Computed values

When a single Mn adatom at a close-packed step of Ag(100) is calculated with r2SCAN+rVV10, the first-neighbor distance to Ag at the foot of the step is 2.70 Å, the Bader charge at the step's foot is 0.63 e and the Hirshfeld local magnetic moment magnitude at the bottom of the step is 4.83 μB.